{"compound": "TiCu3", "space_group": "P6_3/mmc, hexagonal", "system": "in the unit cell of TiRh3", "method": "HSE06", "calculated energy band gap [eV]": 0.0}
{"compound": "CdInGaSe2Te2", "space_group": "C2, monoclinic", "method": "SCAN+rVV10", "calculated energy band gap [eV]": 1.3}
{"compound": "W2TiMoSe8", "space_group": "P3m1", "method": "HSE06", "remark": "doubtful: the gap is so narrow that the bands may be crossed or inverted", "calculated energy band gap [eV]": 0.1}
{"compound": "Sc2ZrPd3", "space_group": "Immm, orthorhombic", "method": "LDA", "calculated energy band gap [eV]": 0.0}
{"compound": "Ag2HgGeTe4", "space_group": "I-42m, tetragonal", "system": "+1.5% biaxial strain in (100), no Poisson relaxation", "method": "HSE06", "calculated energy band gap [eV]": 0.2}
{"compound": "InAl2GaAsBi3", "space_group": "Pm, monoclinic", "system": "P = 2 GPa", "method": "SOGGA", "calculated energy band gap [eV]": 0.0}
{"compound": "LiCdN", "space_group": "R3m, rhombohedral", "method": "HSE06", "calculated energy band gap [eV]": 0.0}
{"compound": "B4NAs3", "space_group": "Amm2", "method": "HSE06", "calculated energy band gap [eV]": 0.3}
{"compound": "SiC", "space_group": "Imm2, orthorhombic", "system": "P = 5 GPa", "method": "r2SCAN", "calculated energy band gap [eV]": 0.8, "measured": "SiC (2H, P63mc) at ambient pressure: band gap 3.3 eV (indirect)"}
{"compound": "ε-MoO3", "system": "+4.5% biaxial strain in (001), no Poisson relaxation", "method": "HISS", "calculated energy band gap [eV]": 4.5, "measured": "unstrained MoO3 (Pnma): band gap 2.9 eV (direct)"}
{"compound": "Na2AgSb", "space_group": "Cmcm, orthorhombic", "method": "TASK", "calculated energy band gap [eV]": 1.5}
{"compound": "VB2F8", "space_group": "C2/m, monoclinic", "method": "HSE06+D3(BJ)", "calculated energy band gap [eV]": 5.1}